With HSE06+D3, we obtain for LiH3SO [C2/m, #12] a mean distance from O to its nearest neighbour of 0.963 Å and a mean distance from S to its nearest neighbour of 1.392 Å. With mBEEF, we obtain for HfVTa4Si4 [P4/m, #83] a density of states within about 0.4 eV of the Fermi level of 0.489 states/eV per atom and an energy of mixing from VTa2Si2 and HfTa2Si2 in the P4/mbm structure of 24.76 meV/atom. With DFT-HSE06, we obtain for La2WN4(001) surface [Fddd, #70] (9.8 Å film) an electron affinity of 3.4 eV. With DFT-r2SCAN, we obtain for the (10-10) surface of Zr2Ni4ZnAl [P-3m1] (10.5 Å film) a surface energy of 2.4 J/m². With PET-MAD-S 1.6 (machine-learned potential), we obtain for the (110) surface of Nb2W6Mo3 [C2/m] (8.8 Å film) a surface energy of 3.3 J/m². Calculations on ordered Cu2Zn0.5Cd0.5O4 [F-43m, #216] with DFT-HSE06 yield a largest spin moment on one atom of 0.994 μB. Calculations on neutral V_Mg (next to 2 Au, 5 La, 4 Mg and 1 Pd) in Mg4La2PdAu [Amm2, #38] (32-atom cell) with DFT-r2SCAN yield a density of states within about 0.4 eV of the Fermi level of 0.601 states/eV per atom. With DFT (LDA), we obtain for Au_Mg in Ca3MgO4 [Pmmm, #47] (1 in 4) a net spin moment of the cell of 0.998 μB and a largest spin moment on one atom of 0.420 μB. Calculations on C_N (5-fold site) in Nb4N5 [I4/m, #87] (1 in 20) with DFT-r2SCAN yield a density of states within about 0.4 eV of the Fermi level of 0.216 states/eV per atom. With HSE12s, we obtain for P substituting for N (site 1 of 2) in Zr3CN2 [P-6m2] (1 in 12) (remark: doubtful: the average over energy may be far from the value at the Fermi level itself, and can even change the other way) a density of states within about 0.4 eV of the Fermi level of 0.224 states/eV per atom. Calculations on LaRuFeP2 [I-4m2] with DFT-PBEsol yield a lowest optical phonon at the zone centre (negative if imaginary) of 114.3 cm⁻¹. With DFT-r2SCAN, we obtain for the (110) surface of VNi2Al [Fm-3m] (10.1 Å film) a mean distance to the nearest neighbour of 2.415 Å, a distance between the film's outermost nuclei of 8.278 Å and a shortest distance between two atoms of 2.367 Å. Calculations on Y2IrSi(010) surface [Amm2, #38] (4.1 Å film) with PET-OMat-S (machine-learned potential) yield a surface energy of 1.1 J/m². With DFT-r2SCAN, we obtain for Mg substituting for Al in Mn2AlB2 MAB phase [Cmmm] (1 in 5) a lattice constant a of 2.861 Å, a lattice constant b of 11.16 Å, a lattice constant c of 2.835 Å, a mean distance from the doped site to its 2 nearest neighbours of 2.316 Å and a change in volume per atom of 1.636 %. With MS1, we obtain for neutral Bi_Ca in ordered Sr0.5Ca0.5Bi3 [P4/mmm, #123] (32-atom cell) (remark: doubtful) a density of states within about 0.4 eV of the Fermi level of 0.567 states/eV per atom. With DFT-PBEsol, we obtain for a (100)-oriented surface of rammelsbergite (NiAs2) [Pnnm, #58] (7.1 Å film) a density of states within about 0.2 eV of the Fermi level of 0.506 states/eV per atom. Calculations on ordered Sr1.5Ca7.5BiTe8 [P1, #1] (far pair) with DFT-HSE06 yield a theoretical widest gap near the Fermi level of 1.036 eV, a theoretical gap between filled and empty levels of 0.440 eV, a net spin moment of the cell of 2 μB and a largest spin moment on one atom of 0.468 μB. Calculations on neutral V_Ga (site 2 of 2) in ordered In0.625Ga0.25Al0.125N [P3m1, #156] (48-atom cell) with DFT (LDA) (remark: doubtful: the moment doesn't fit the electron count, so bands are partly filled on this k-mesh) yield a theoretical gap between filled and empty levels of 0.000 eV. Calculations on a (010) film of YPd6Zn5 (about 12 Å thick ({110} on the underlying tetragonal axes), with Pt for the outermost Pd) with DFT-r2SCAN yield a work function of 4.7 eV. Calculations on Mo_Sc in NaCl-type ScSe (1 in 16) with DFT-HSE06 (remark: doubtful) yield a substitution energy of 3.3 eV. Calculations on NbW4S8Se2 [Cm, #8] with optB88-vdW yield a density of states within about 0.4 eV of the Fermi level of 0.267 states/eV per atom. With LAK, we obtain for ordered In0.25Ga0.75P0.5Sb0.5 [P-4m2, #115] a theoretical band gap of 0.7 eV. Calculations on Mo_Ru in CsCl-type VRu (1 in 16) with optB88-vdW yield a density of states within about 0.4 eV of the Fermi level of 1.436 states/eV per atom. With DFT-r2SCAN, we obtain for a neutral W vacancy (site 2 of 6) in ZrTaW14 [Cmmm] (32-atom cell, from the pure elements) a defect formation energy of 4.4 eV. Calculations on MnTiF6(001) surface [Fm-3m, #225] (7.9 Å film) with DFT-r2SCAN yield a largest spin moment on one atom of 4.326 μB. With rMS-RPBEl, we obtain for SrCuNiP2(100) surface [I-4m2, #119] (10.0 Å film) (remark: doubtful: it includes the strain energy of another functional's geometry) a surface energy of 0.9 J/m². Calculations on the (010) surface of NaO2Cl [C2/c] (12.9 Å film) with DFT-PBEsol yield an electron affinity of 2.0 eV. With vdW-DF2, we obtain for L12 Pt3In a density of states within about 0.4 eV of the Fermi level of 0.814 states/eV per atom. With DFT-PBEsol, we obtain for the (100) surface of Hf6CN5 [C2/m] (13.5 Å film) a mean distance to the nearest neighbour of 2.204 Å, a distance between the film's outermost nuclei of 11.40 Å and a shortest distance between two atoms of 2.097 Å. Calculations on Si6CSn4Ge [P1, #1] with SevenNet-0 (machine-learned potential) yield a transverse speed of sound in a polycrystal of 2.264 km/s and an elastic Debye temperature of 267.8 K. Calculations on neutral In_Sb in In2B2As3Sb [Cm, #8] (48-atom cell, from the pure elements) with N12 (remark: doubtful: it includes the strain energy of another functional's geometry) yield a defect formation energy of -0.2 eV. Calculations on neutral V_Sb in GaSb [P42/mnm, #136] (32-atom cell, Ga-rich) with BEEF-vdW (remark: doubtful) yield a defect formation energy of 1.9 eV.